Mg3AgCu2 (P4/mmm), (110) surface, 4.4 Å film
functional: LDA
remark: doubtful: it includes the strain energy of another functional's geometry
surface energy per unit area: 1.02 J m⁻²

ZrCuGe (P4/nmm), Cu-site Pt, substituted fraction x = 1/8
functional: LDA
DOS within ~0.4 eV of EF: 0.408 states/eV per atom

TlCuS (P4/nmm), 2D sheet, layer number N = 1
functional: HSEsol
CBM depth below vacuum: 2.27 eV

(11-20) Sr2RhZn surface (R3m), 6.5-Å-thick slab
functional: HSE06
remark: doubtful
DOS within ~0.2 eV of EF: 0.525 states/eV per atom

β-SrGeP2O8
functional: HSE06
calculated widest band gap in the vicinity of the Fermi level: 6.450 eV
calculated energy separation between the highest filled and lowest empty states: 6.450 eV

(100) RbLiZnO2 surface (I-4m2), 5.2-Å-thick slab
functional: HSE06
valence band maximum below the vacuum level: 4.34 eV

InAlO2 (R-3m), neutral In vacancy, 28-atom cell
functional: AM05
remark: doubtful
net spin magnetization integrated over the cell: 0.044 Bohr magnetons
largest on-site spin moment: 0.004 Bohr magnetons

SrAu2Ag2 (I4/mmm), Cu substituting for Ag, 1 in 10
functional: BEEF-vdW
substitutional energy: 0.28 eV